DFT results

Task: estimate the PET-OMat-S+D3(BJ) (machine-learned potential) result for a neutral Ta antisite on the Sc site (Ta_Sc) in scandium tantalate [P2/m] (pure-element reservoirs, 24-atom supercell).
Answer: formation energy E_f 3.77 eV

Q: What does LDA give for HfS2Br2 [C2/m]?
A: The computed electronic band gap is 1.50 eV.

Q: What does MS-PBEl give for Sb substituting for Cr (14-fold site) in Cr [Pm-3n] (1 in 32) (remark: doubtful: it includes the strain energy of another functional's geometry)?
A: The substitution energy E_sub is 1.28 eV.

Q: What does HSE06 give for a (100) slab of intermetallic Ca2Zn3 [Immm] (6.6 Å thin film)?
A: The density of electronic states g(E) within roughly 0.2 eV on either side of the Fermi level is 0.507 states/eV per atom.

Task: estimate the HSE06 result for As incorporated on the Zn sublattice (As_Zn) in sphalerite (zinc sulphide) (sublattice concentration 1/27).
Answer: net spin magnetisation per cell 1 μB and largest local magnetic moment (spin contribution) 0.293 μB

Q: What does vdW-DF2 give for Li3Hg2In3Se8 [P-4]?
A: The E_f is -0.82 eV atom⁻¹.

Task: estimate the PBEsol+DMFT result for a film, in (100) orientation, of YMnPdSi2 (yttrium manganese palladium silicide) (roughly 8 angstroms thick).
Answer: largest local d moment surviving at long times in the paramagnet 3.204 μB and largest unscreened (instantaneous) d-shell local moment 3.406 μB

Task: estimate the PET-OMAD-S+D3(BJ) (machine-learned potential) result for Cu4Mg2SiGeSe8 [Amm2].
Answer: arithmetic mean of the Voigt and Reuss shear moduli 20.71 GPa, isotropic Young's modulus in the Voigt–Reuss–Hill (VRH) scheme 56.56 GPa, highest zone-center phonon frequency of the computed cell 419.0 cm^-1, ν_H 0.365, polycrystalline longitudinal sound velocity 4.381 km s⁻¹ and transverse sound velocity v_t of the polycrystalline aggregate 2.019 km s⁻¹

Task: estimate the vdW-DF2 result for the (100) surface of TiVAs [P4/nmm] (5.3 Å film) (remark: doubtful: it includes the strain energy of another functional's geometry).
Answer: γ_surf 1.57 J/m^2

Q: What does HSE06 give for a (110) slab of Rb2Co2NiS4 (rubidium cobalt nickel sulfide) [Fmmm] (9.8 Å thin film)?
A: The electron affinity (EA) is 2.62 eV.

Task: estimate the HSE06 result for a (010) slab of KHfO3 (potassium hafnium oxide) [C2/c] (11.4 Å thin film).
Answer: electron affinity (EA) 1.83 eV

Task: estimate the TM result for intermetallic MoMn2Ga [P4/mmm] (remark: doubtful).
Answer: net magnetic moment μ 1.26 μ_B/atom

Task: estimate the r²SCAN result for Re substituting for Ta (7-fold site) in Ta3B4 [Immm] (1 in 15).
Answer: density of electronic states g(E) within roughly 0.4 eV on either side of the Fermi level 0.285 states/eV per atom

Q: What does PBEsol give for Sr2Ni4SiGe [P21/m]?
A: The density of electronic states g(E) within roughly 0.4 eV on either side of the Fermi level is 0.498 states/eV per atom.

Task: estimate the PBEsol+DMFT result for a neutral Fe-on-Al antisite (site 2 of 2) in LaFeAl2O6 [R3] (40-atom cell) (remark: not the ground state).
Answer: largest local d moment surviving at long times in the paramagnet 4.751 μB and largest unscreened (instantaneous) d-shell local moment 4.774 μB

Q: What does HSE06 give for Cd3STe2 [Imm2]?
A: The computed max. energy gap near E_F is 1.365 eV and the computed energy gap between occupied and unoccupied states is 1.365 eV.

Task: estimate the HSE06 result for a 2D form of Mn2Ga2Se5 (manganese gallium selenide) [P-3m1] (2-layer stack) (remark: not the ground state; doubtful).
Answer: computed electronic band gap 0.48 eV

Task: estimate the r²SCAN result for the (100) surface of TaNb3C2 [Pmn21] (9.2 Å film).
Answer: vacuum work function 3.36 eV

Task: estimate the HSE06 result for a (110) slab of intermetallic Zr3Pd5 [P4/mmm] (12.2 Å thin film).
Answer: vacuum work function 3.87 eV

Q: What does r²SCAN+D3(BJ) give for a (100) slab of YB2C [Pbam] (13.4 Å thin film)?
A: The γ_surf is 2.75 J/m^2.

Q: What does r²SCAN+D3(BJ)-ATM give for a neutral Te antisite on the Cd site (Te_Cd) (site 3 of 4) in Cd4Zn2S5Te [Cm] (calculated in a cell of 24 atoms)?
A: The computed max. energy gap near E_F is 0.705 eV and the computed energy gap between occupied and unoccupied states is 0.705 eV.

Q: What does HLE17 give for Cl incorporated on the Se sublattice (Cl_Se) (next to 1 Ti and 2 Zr) in ZrTiSe4 (zirconium titanium selenide) [P2/m] (sublattice concentration 1/16)?
A: The density of electronic states g(E) within roughly 0.4 eV on either side of the Fermi level is 0.487 states/eV per atom.

Task: estimate the PBEsol result for As incorporated on the S sublattice (As_S) (next to 3 Sn) in ZrSn3S4Se4 [C2/m] (25% As-doped).
Answer: density of electronic states g(E) within roughly 0.4 eV on either side of the Fermi level 0.343 states/eV per atom

Task: estimate the vdW-DF3-opt2 result for Hf2PtSe4TeS [Cm].
Answer: E_f -0.99 eV atom⁻¹